Simulation summary

With LDA, we obtain for AuCuSn2 intermetallic (P-3m1) a density of electronic states g(E) within roughly 0.4 eV on either side of the Fermi level of 0.329 states/eV per atom.

Calculations on La2Rh4CuSn3 (P-4m2) with HSE06 yield a density of electronic states g(E) within roughly 0.4 eV on either side of the Fermi level of 0.461 states/eV per atom.

Calculations on a neutral Ru-on-Mg antisite (Ru_Mg) (site 2 of 3) in Mg3Ru intermetallic (I4/mmm) (32-atom cell) with r²SCAN+SOC yield a density of electronic states g(E) within roughly 0.4 eV on either side of the Fermi level of 0.611 states/eV per atom.

With r2SCAN, we obtain for a neutral Pd vacancy (site 4 of 4) in Ta2Pd9Ga (P4/mmm) (24-atom cell) a density of electronic states g(E) within roughly 0.4 eV on either side of the Fermi level of 0.588 states/eV per atom.